Task: estimate the r²SCAN result for brittle cleavage along a (0001) sheet of Ni solutes occupying Ru lattice sites in hexagonal Ru (space group No. 194) (3.95 Ni atoms/nm² (1 per 4 primitive surface cells), charge-neutral supercell, cleaved between atomic layers 2.13 Å apart, Ni on the relaxed cleavage surface).
Answer: partial charge on nickel from Bader analysis -0.01 e, minimum Ni-Ru distance 2.544 Å and vertical position of Ni with respect to the outermost host atom (positive outward) -0.01 Å

Task: estimate the r²SCAN result for Ni interstitial in a-In₂O₃ (charge state -1, averaged over the lowest-energy site in each cell) (remark: a learned potential made the glass; charge or spin leaves the guest in some cells).
Answer: atoms-in-molecules (AIM) charge on Ni 0.67 e and total spin moment M_tot 1 Bohr magnetons

Task: estimate the r²SCAN result for Ni interstitial in a-Ni₅₅W₄₅ (largest interstitial voids as initial sites, relaxed, arithmetic mean over sites) (remark: a learned potential made the glass).
Answer: Bader charge of Ni at the saddle point of the lowest-barrier hop -0.41 e, Ni Bader volume in the transition state for the lowest-barrier migration hop 11.8 Å³, local magnetic moment of Ni at the transition state of the lowest-barrier jump 0 Bohr magnetons and dNN(Ni) at the saddle point of the lowest-barrier hop 2.21 Å

Q: What does r²SCAN give for an interstitial Ni atom in hydrogenated amorphous carbon (a-C:H) containing 36 at.% H (charge q = 0, average of all cells) (remark: the glass is a bond-switching model)?
A: The Q_Bader(Ni) at the initial minimum of the migration path is 0.48 e, the M_tot (initial state of migration) is 0.0 Bohr magnetons, the shortest interatomic distance to Ni in the initial state of migration is 1.90 Å and the deformation energy of the glass, initial site of the hop is 0.73 eV.